First-principles data

## Li3AsO4 [I4/mmm]
DFT (PBEsol) results
volume: 8.3 Å³/atom

## Sn$_{3}$Si$_{7}$ (tin silicide) [I$\bar{4}$m2]
GFN1-xTB (tight binding) results
volume: 24.9 Å³/atom

## Hg1 Se1 Te1 Zn1 [R3m]
PBE+D3(BJ) results
formation energy: -0.37 eV/atom

## S1 Se1 Te2 Zn4 [P3m1]
DFT (PBE) results
elastic constant C13: 28.76 GPa
elastic constant C33: 102.2 GPa
elastic constant C44: 20.21 GPa
Poisson's ratio (Hill average): 0.295
longitudinal speed of sound in a polycrystal: 4.024 km/s
transverse speed of sound in a polycrystal: 2.169 km/s

## In4P3Cl3 [Cm]
DFT-LDA results
remark: doubtful: it includes the strain energy of another functional's geometry
formation energy: -0.47 eV/atom

## YSc$_{2}$InN$_{4}$ (yttrium scandium indium nitride) [I$\bar{4}$m2], under biaxial strain of -0.75% in the (001) plane
DFT (PBEsol) results
lowest optical phonon at the zone centre (negative if imaginary): 140.9 cm⁻¹

## AuCu3-type YIn3 [Pm-3m]
r2SCAN meta-GGA results
density of states within about 0.2 eV of the Fermi level: 0.419 states/eV per atom
mean Fermi velocity: 7.588 10⁵ m/s

## C1 O6 Si2 [C2], P = 5 GPa
HSE06@PBE results
calculated smallest direct gap: 8.732 eV

## In4Ga3AlN8 [Pm], +2% biaxial strain in the (001) plane
DFT (PBE) results
hole mass (harmonic mean over directions): 0.202 m_e
energy relative to the unstrained cell: 7.849 meV/atom
mean in-plane stress, positive in tension: 4.645 GPa

## Li$_{8}$VO$_{6}$ (lithium vanadium oxide) [R$\bar{3}$], under biaxial strain of +0.75% in the (0001) plane
PW91 results
net magnetic moment: 0.07 μB/atom

## Pb2ZrHfO6 [R3m]
DFT (PBE) results
remark: doubtful
hole mass (harmonic mean over directions): 0.933 m_e

## La$_{3}$FeAl$_{2}$O$_{9}$ (lanthanum iron aluminum oxide) [P4/mmm], under biaxial strain of -2.4% in the (001) plane
DFT (PBEsol) results
lattice constant a: 3.684 Å
lattice constant c: 11.60 Å
density: 7.069 g/cm³
mean distance to the nearest neighbour: 2.010 Å
shortest distance from O to its first shell of neighbours: 1.842 Å
longest distance from O to its first shell of neighbours: 1.965 Å